cubic Laves phase HfCo2; r2SCAN; maximum local magnetic moment 1.34 Bohr magnetons; spontaneous magnetization 0.58 T; unsigned degree of spin polarisation at E_F 8 %; lowest energy among non-FM spin configurations, referenced to FM 70 meV per magnetic atom
Li2Co(CO3)2 (Fdd2); r²SCAN+U; maximum local magnetic moment 2.59 Bohr magnetons; spontaneous magnetization 0.00 T; lowest energy among non-FM spin configurations, referenced to FM -1 meV per magnetic atom
monoclinic K3TiSe3 (P21/c); r²SCAN+rVV10 (remark: the magnetic order is undecided); maximum local magnetic moment 0.15 Bohr magnetons; spontaneous magnetization 0.00 T; lowest energy among non-FM spin configurations, referenced to FM 0.0 meV per magnetic atom
tetragonal Fe2Co3 (I4/mmm); r2SCAN; maximum local magnetic moment 3.03 Bohr magnetons; spontaneous magnetization 2.34 T; unsigned degree of spin polarisation at E_F 38 %; lowest energy among non-FM spin configurations, referenced to FM 137 meV per magnetic atom
tetragonal Ba5As3O (I4/mcm); r2SCAN; maximum local magnetic moment 0.27 Bohr magnetons; spontaneous magnetization 0.00 T; lowest energy among non-FM spin configurations, referenced to FM -5 meV per magnetic atom
cubic Ni2TiO4 (Fd-3m); r²SCAN+U; maximum local magnetic moment 1.69 Bohr magnetons; spontaneous magnetization 0.64 T; lowest energy among non-FM spin configurations, referenced to FM 1 meV per magnetic atom
orthorhombic VAu5 (Cmmm); r2SCAN; maximum local magnetic moment 2.54 Bohr magnetons; spontaneous magnetization 0.00 T; unsigned degree of spin polarisation at E_F 0.00 %; lowest energy among non-FM spin configurations, referenced to FM -42 meV per magnetic atom
monoclinic La2PtSi2 (C2/m); r2SCAN (remark: the magnetic order is undecided); maximum local magnetic moment 0.09 Bohr magnetons; spontaneous magnetization 0.03 T; unsigned degree of spin polarisation at E_F 48 %
triclinic CuHgMn2O6 (P-1); r²SCAN+U (remark: the magnetic order is undecided); maximum local magnetic moment 2.64 Bohr magnetons; spontaneous magnetization 0.54 T; lowest energy among non-FM spin configurations, referenced to FM -32 meV per magnetic atom
trigonal Cr2Mn3Ga (P-3m1); r2SCAN; maximum local magnetic moment 3.71 Bohr magnetons; spontaneous magnetization 0.63 T; unsigned degree of spin polarisation at E_F 20 %
monoclinic LaCrAsO6 (Cc); r²SCAN+U; maximum local magnetic moment 1.67 Bohr magnetons; spontaneous magnetization 0.00 T; lowest energy among non-FM spin configurations, referenced to FM -2 meV per magnetic atom
hexagonal PrTb3 (P63/mmc); r2SCAN (remark: 4f moments left out; the magnetic order is undecided); maximum local magnetic moment 0.21 Bohr magnetons; spontaneous magnetization 0.00 T; unsigned degree of spin polarisation at E_F 0.00 %; lowest energy among non-FM spin configurations, referenced to FM -4 meV per magnetic atom